Calculated properties

Crystal & Space group & System & Theory & Remark & Result \\
\hline
bare tetragonal SrTiO3(001), TiO2-ended & - & ordered monolayer of C6H6O (R-OH → RO* + H*, R = phenyl, H* on a surface anion), surface density 3.3 molecules per nm², 1 in each cell & rev-vdW-DF2 & not checked against measurements & reaction energy per molecule (from the uncoated surface and the gas, negative if favourable) -1.71 eV; reaction energy per area (from the uncoated surface and the gas, negative if favourable) -5.6 eV/nm² \\
thermal ALD of Rh on Rh(100) from [RhCl(CO)2]2, then O3, then H2 & - & doses: 10 Pa for 2 s then 100 Pa for 10 s then 100 Pa for 10 s, with 5 s purges & a mean-field microkinetic model on rev-vdW-DF2 (worse than guessing on published processes) & this model missed its lab check; the model has no sink for the precursor's carbon, so any that stays limits growth; saturation is unsure, as dense layers rebuild the surface; by-products leave only because the model's crowding weakens their binding; unlimited, CVD-like growth from an endless supply of gas & net Rh growth per cycle (300 °C) 85 atoms/nm²; net Rh growth per cycle (400 °C) 2600 atoms/nm² \\
polar orthorhombic (Pca21) HfO$_{2}$ with Na on 6.25% of the cation sites and compensating vacancies on 4.69% of the O sites & - & 0 GPa, Hf$_{30}$Na$_{2}$O$_{61}$ quasirandom supercell, single configuration, single domain, 1-axis on the long axis, 3-axis on the polarization vector as defined from cubic fluorite & r²SCAN+rVV10 & not checked against measurements & elastic constant C44 73 GPa; elastic constant C55 68 GPa; elastic constant C66 92 GPa \\
NH$_{2}$/NH-terminated β-Si$_{3}$N$_{4}$(0001) (6.0 NH$_{2}$ nm⁻², 6.0 NH nm⁻²) & - & band of the antisymmetric Si-N stretch of N bonded to Hf and three Si (mixed with the skeletal bend at Si bonded to four N; the higher in wavenumber of 2 such; 4 modes per cell) at the reacting site after the step N-Hf(NH2)(NMe2)2* + NH3 → N-Hf(NH2)2(NMe2)* + HNMe2 (earlier: Hf(NMe2)4 binds at N-H and loses NMe2 as HNMe2, then NH3 replaces the grafted group's NMe2 with NH2, releasing HNMe2), 1.5 nm² surface cell & r²SCAN+rVV10 & the product may have lower forms & mean length of the stretching bonds 1.747 Å; Cartesian force constant between the bond's two atoms (along the bond) 15.2 eV/Å²; share of the named motion in the band 38 % \\
amorphous In-Ga-Zn oxide (In:Ga:Zn = 3:1:2) & - & O atom (neighbours In at 2.06 Å (which has 6 O), Zn at 2.12 Å (5 O), Zn at 2.17 Å (5 O), In at 2.19 Å (4 O); H at 2.17 Å; 2.17 Å from the defect) at an O vacancy with one H 2.3 Å away (charge -1; as H on metal; the missing O was bonded to 3 In and 1 Ga; the metals nearest to the vacant site are Ga at 1.8 Å, In at 2.1 Å, In at 2.3 Å, In at 2.7 Å and Zn at 3.0 Å) & LAK ΔSCF on r²SCAN geometries & not checked against measurements; a learned potential made the glass; the structure isn't a minimum in HSE06; it may ionize in a larger cell; metals trap two of the electrons, and in HSE06 such forms are almost never as stable as charge +1; without the cell's charged background, about 0.2 eV higher per unit of positive charge & core-level O 1s binding-energy shift (relative to its element's mean in the defect-free film) -1.03 eV \\
NiSi$_{2}$ (nickel disilicide) & Fm-3m & Rh$_\text{Ni}$ defect, rich limits from the elemental reference phases or the onset of spontaneous vacancy formation, neglecting secondary compound phases & RPBE on r²SCAN geometries & not checked against measurements & solution energy (Ni-rich, Rh from bulk Rh) -0.62 eV; solution energy (Si-rich, Rh from bulk Rh) -1.56 eV \\
ferroelectric o-phase (Pca21) Hf$_{0.5}$Zr$_{0.5}$O$_{2}$ (001) layer between two grounded W (110) contacts & - & 8-cation-plane ordered-alloy film, bcc W electrodes strained to the film's in-plane lattice, abrupt monodomain model, P referenced to cubic fluorite, top electrode's interfacial plane replaced by Ti, polarization directed away from the top interface & r²SCAN+rVV10 & not checked against measurements & out-of-plane electric field in the film (negative if it opposes the polarization) 5.0 MV/cm \\
Si(110) slab with H atoms on the remaining surface sites & - & band of the Si-Cl stretch of Cl bonded to Si (mixed with the motion of the slab's own bonds; one mode per cell) at the reacting site after the step GaCl3(g) → GaCl2* + Cl* (at two bonded surface atoms (bare Si and bare Si)), 1.3 nm² surface cell & r²SCAN+rVV10 & the product may have lower forms & mean length of the stretching bonds 2.090 Å; Cartesian force constant between the bond's two atoms (along the bond) 12.6 eV/Å² \\
ferroelectric orthorhombic hafnium oxide & - & Co$_\text{Hf}$ defect, dopant-favourable growth limit, (Δμ_Co, Δμ_Hf) = (-1.77, -9.15) eV with respect to the elements & r²SCAN with HSE06 band edges & an unsure finite-size correction; not checked against measurements & formation energy with Fermi level at valence band top (charge -5) 22.93 eV \\
oxidative addition reaction CoH(PF$_{3}$)$_{3}$ + NH$_{3}$ → CoH$_{2}$(NH$_{2}$)(PF$_{3}$)$_{3}$ in the gas phase & - & - & transition-state theory with Eckart tunneling on r²SCAN-D4//ωB97X-D3(BJ) & the same calculation in ωB97M-V missed its lab check on rates; a lower saddle may exist; needs a change of spin, so may be far slower; may be far slower at low pressure; the pair may be trapped as a complex; a path in another spin may be far faster & log10 of the rate constant in cm³ molecule⁻¹ s⁻¹ (100 °C, quintet path, high-pressure limit) -61.2; log10 of the rate constant in cm³ molecule⁻¹ s⁻¹ (200 °C, quintet path, high-pressure limit) -50.8; log10 of the rate constant in cm³ molecule⁻¹ s⁻¹ (300 °C, quintet path, high-pressure limit) -44.0; log10 of the rate constant in cm³ molecule⁻¹ s⁻¹ (400 °C, quintet path, high-pressure limit) -39.2 \\
reaction 2 Ni(PF3)4(g) + 3 AlI3(g) + 9/2 H2(g) → Ni2Al3(s) + 8 PF3(g) + 9 HI(g) & - & - & rev-vdW-DF2 & this method missed its lab check, putting depositions too far uphill & electronic reaction energy 8.84 eV; reaction free energy with each gas at 1 bar (200 °C) 2.59 eV; reaction free energy with each gas at 1 bar (300 °C) 1.43 eV; reaction free energy with each gas at 1 bar (400 °C) 0.30 eV \\
Si–O bond cleavage in Si(OH)$_{2}$F-OSiH$_{3}$ (a cluster model of SiO$_{2}$) by H$_{3}$PO$_{4}$ together with H$_{3}$O⁺ in aqueous solution & - & extra explicit H2O: 3, etchant: 1 mol/L, preassociated, mechanism: associative & ωB97M-V/SMD//B3LYP-D4 & this method missed its lab check; the change with temperature is unreliable & Gibbs energy barrier at 80 °C (largest rise from the reactants or any minimum reached first) 86.2 kJ/mol; log10 of the Eyring rate per bond in s⁻¹ (80 °C, 1 mol/L of preassociated etchant) 0.1; Gibbs energy barrier at 160 °C (largest rise from the reactants or any minimum reached first) 104.8 kJ/mol; log10 of the Eyring rate per bond in s⁻¹ (160 °C, 1 mol/L of preassociated etchant) 0.3 \\